Computed values

formula & symmetry & system & functional & density of states within about 0.4 eV of the Fermi level [states/eV per atom] & spin polarisation near the Fermi level [%] & net spin moment of the cell [μB] & largest spin moment on one atom [μB] \\
\hline
manganese monoboride & No. 63 & Lu-on-Mn substitution (Lu_Mn), 12.5% Lu-doped & HSE & 0.266 & -33.71 & 26.2 & 3.901 \\